| formula | symmetry | system | functional | remark | result |
|---|---|---|---|---|---|
| all-amorphous Al$_{2}$O$_{3}$-on-InGaZnO$_{4}$ stack | - | O atom (bonded to 1 H at 0.99 Å, 1 Ga at 1.91 Å and 1 Zn at 1.98 Å; bonded to the added H; 1.5 Å into the amorphous InGaZnO4 from the interface) at Fe on Ga's site with added H (charge +1; spin moment 5 μB; 1.6 Å into the amorphous InGaZnO4 from the interface) in a stack | PBEsol ΔSCF on HSE06 geometries | atoms' shifts narrowly missed their lab check; one small model of the interface; the mean of any spin-split line | O 1s core-level shift with respect to the mean binding energy in the interior of a-InGaZnO$_{4}$ without the defect 1.66 eV |
| P diffusion along the coincidence interface of Mo(001) with TiN(001) | - | coincidence-site match of 8:9 surface cells, θ = 45°, TiN strain -0.7%, -0.7% | RPBE | the same calculation in r2SCAN missed its lab check; an idealized interface | Q = E$_{f}$ + E$_{m}$ along [010] (E$_{f}$ = 0 if no defect must form) 2.86 eV; Q = E$_{f}$ + E$_{m}$ along [$\bar{1}$00] (E$_{f}$ = 0 if no defect must form) 2.86 eV; activation energy in the easiest direction minus the bulk value -0.76 eV; ΔQ + E$_{seg}$ for the direction of lowest activation energy, with ΔQ = Q$_{gb}$ − Q$_{bulk}$ -3.17 eV |
| HfZrO$_{4}$ | No. 65 | Zr-site Sr | r2SCAN with HSE06 band edges | a further charge may be stable | max. stable charge state q 0.00 e; lowest stable net charge -2 e |
| H interstitial in amorphous In-W-Zn-O (In:W:Zn = 3:1:2) | - | sample #1 (155 atoms), Fermi level at the CBM, relative to ½H$_{2}$ | DFT (r2SCAN) | a learned potential made the glass; not checked against measurements; includes a lasting rearrangement of the glass | lowest formation energy over all sites for a hydroxyl next to two trapped electrons at charge -1 -0.28 eV |
| SiH$_{2}$F$_{2}$* → SiH$_{2}$F* + F* on the Si-terminated Mo$_{5}$Si$_{3}$(110) surface | - | - | RPBE//rev-vdW-DF2 | not checked against measurements | reaction energy at infinite separation of the adsorbed species -0.03 eV |
| the gas-phase oxidative addition Cu(hfac) + SiH2Cl2 → Cu(SiH2Cl)(hfac)Cl | - | hfac: hexafluoroacetylacetonate | PW6B95-D3(BJ)//ωB97X-D3(BJ) | the same calculation in ωB97M-V missed its lab check on transition metals' reaction enthalpies; a species has a lower, rearranged form; a species is a high-lying triplet, not what would really form | ΔH of reaction at 298 K 157.0 kJ mol⁻¹ |
| reaction RuCp(CO)2* → Ru(CO)2* + (Cp)* on Ru(10-11) | - | - | harmonic transition-state theory on RPBE//rev-vdW-DF2 | a much lower path may exist; DFT didn't follow the whole path | base-10 logarithm of the forward reaction rate constant in s⁻¹ at 200 °C -2.7; base-10 logarithm of the forward reaction rate constant in s⁻¹ at 300 °C 0.1; base-10 logarithm of the forward reaction rate constant in s⁻¹ at 400 °C 2.1; log10(k$_{rev}$/s⁻¹) at 300 °C, per site at unit coverages -0.4 |
| otherwise clean Ge(001)-2×1, strained by −3.0% in its plane | - | reaction SiH2Cl* → SiHCl* + H* (decomposition of an adsorbed fragment; the group's H moves to a surface Ge atom that is two bonds from its site, and its Si atom bonds to a surface Ge atom that is two bonds from its site) at the two atoms of one dimer (Ge-SiH2Cl and Ge-Cl), 2.41 nm² cell | r2SCAN+rVV10 | a state with two lone dangling bonds may have a lower, spin-polarized form | ΔE$_{ZPE}$ of the reaction -0.01 eV |
| bixbyite In$_{2}$O$_{3}$ | - | interstitial H atom paired with O-site C, charge 0, spin 1/2, about C1 symmetry, nucleus: C with 1 H at 1.10 Å and 4 In at 2.16 to 2.48 Å, part of the defect and with the most spin | hybrid DFT (HSE06) | this charge is never the stable one | A(¹³C) principal value (smallest in magnitude) -0.03 MHz; ¹³C hyperfine principal value A$_{2}$ (intermediate in magnitude) -2.70 MHz; ¹³C hyperfine principal value A$_{zz}$ (largest in magnitude) 178 MHz; core contribution to A$_{iso}$(¹³C) -68.9 MHz |
| Rh | Fm-3m | randomly placed Zn atoms on Rh sites, 5.8 per 100 lattice sites, atoms at rest, averaged over directions | LDA + Kubo-Greenwood on PBEsol geometries | - | residual (zero-temperature) resistivity 18.4 μΩ cm; concentration-normalised residual resistivity of the defects 3.2 μΩ cm per % of sites |
| ZnInGaO4 | R3m | Si on Ga's site, ordered model, charge +1, no free-carrier scattering, 1e20 defects/cm³ | HSE06 (partly with r2SCAN force constants) + T-matrix and Boltzmann transport | the same calculation in r2SCAN missed its lab check on dopants that give free carriers; the defect's scattering is probably a little low; the real, disordered material conducts heat much less well | average inverse relaxation time for phonon-defect scattering at 1.5 THz 0.38 ns⁻¹ |
| uncovered (111) face of aluminum | - | band of the twist of CH2 bonded to C and Ru (mixed with the rock of CH2 bonded to C and Ru; the lower in wavenumber of 2 such; one mode per cell) at the reacting site after the step Ru(dmbd)(CO)3 → Ru(dmbd)(CO)2* + CO* (dmbd = 2,3-dimethylbutadiene), in-plane cell area of 1.1 nm² | r2SCAN+rVV10 | the product may have lower forms | band composition (share of the assigned motion) 48 % |